Computed values

Q: What does r2SCAN+rVV10 shifted to the HSE06 gap give for C5H7Cl3O [P2_1/c, monoclinic]?
A: The direct-transition absorption onset at α = 1 × 10⁴ cm⁻¹ is 5.28 eV, the calculated absorption onset relative to the band gap is 0.02 eV, the direct-transition absorption onset at α = 10 × 10⁴ cm⁻¹ is 6.98 eV, the coefficient of direct absorption for 589 nm light is 0.00 per μm and the ideal PCE at 0.5 μm absorber thickness (direct transitions only) is 0.0 %.